Calculated properties

We ran harmonic transition-state theory on RPBE//rev-vdW-DF2 on AlH₃Cl* + TiCl₃* -> TiHCl₃* + AlH₂Cl* on γ-TiAl(110) with Al termination (remark: a bond is so stretched that an adsorbate may be little more than its pieces) and found that its base-10 logarithm of the per-site reverse rate constant in s⁻¹ at 300 °C and unit coverages is 10.0.
When an O atom (bonded to 3 In and 1 Zn at 1.98 to 2.40 Å) in low-density amorphous InGaZnO₄ (5.53 g/cm³) (defect-free, melt-quenched sample 6) is calculated with HSE06 on r²SCAN geometries (remark: such values missed their lab check; a learned potential made the glass), the C_Q(¹⁷O) is 4.14 MHz.
We ran ωB97M-V//r²SCAN+rVV10 on the reaction O-H* + AlMe2Cl → O-AlMeCl* + CH4 (first ligand exchange) on hydroxylated monoclinic HfO₂(001) surface with a bridging OH density of 7.6 nm⁻² (surface supercell of 1.06 nm²) (remark: not checked against measurements) and found that its E_ads before reaction (negative = bound) is -2.32 eV, its energy of the separated products relative to the separated reactants is -3.94 eV, its energy change from separated reactants to products still adsorbed on the surface is -4.23 eV and its energy cost of desorbing the gaseous product from the surface is 0.29 eV.
We ran r²SCAN+rVV10 on one Ir atom on free-standing monolayer 1T-HfS2 with two S vacancies, one in each face and as close as they can be (where it lands, in a periodic sheet of 46 atoms) (remark: the spin state depends on the k-mesh) and found that its highest occupied molecular orbital (HOMO) energy with respect to the vacuum on the atom's side of the sheet is -5.01 eV and its E_LUMO − E_vac (atom side) is -4.85 eV.